Calculated properties

NbCu4 (I4/m, no. 87) | LDA | theoretical energy gap 0.0 eV
Hf2TaSe4Te2 (C2/m, no. 12), [010]–[001] shear strain: +2.25% | LDA | D(E) averaged from about 0.2 eV below to about 0.2 eV above E_F 0.393 states/eV per atom
LaLiCdAs2 (P3m1, no. 156), (0001)-plane biaxial strain: +0.75% | HSE | theoretical energy gap 1.3 eV
NbW3Mo (Fmm2, no. 42), at 4 GPa | r²SCAN | cell parameter a 3.170 angstrom | unit cell dimension b 4.487 angstrom | unit-cell parameter c 22.52 angstrom | density 15.35 g/cm^3 | average distance from each atom to its closest neighbor 2.724 angstrom | smallest first-neighbour distance of molybdenum 2.714 angstrom
cobalt sesquiselenide (Co2Se3) (P21/m, no. 11), -0.5% strain applied along the [001] axis | AM05 | D(E) averaged from about 0.2 eV below to about 0.2 eV above E_F 0.764 states/eV per atom
NbWMn4 (P-3m1, no. 164) | LDA | theoretical energy gap 0.0 eV
C13H6F4O4Te (P212121) | rVV10 (remark: without LO-TO splitting) | highest Γ-point phonon frequency 3166 1/cm
Mn5FePt2Ni8 (P-1, no. 2), (001)-plane biaxial strain: -2% | SevenNet-l3i5 (machine-learned potential) | E_strained − E_unstrained 6.700 meV atom⁻¹ | mean biaxial stress (tension positive) -4.507 GPa
Ca2Pt2Al (Immm, no. 71), +1.5% strain applied along the [001] axis | HSE | theoretical energy gap 0.0 eV
La4H11F (Cm) | HSE | theoretical energy gap 1.8 eV
BaSr3O8 (Pmm2, no. 25) | GW (G0W0@PBEsol) | theoretical E_g (direct) 5.281 eV | median energy of optical excitations 12.25 eV
C16H11N3 (P-1, no. 2), at 4 GPa | LDA | theoretical energy gap 1.5 eV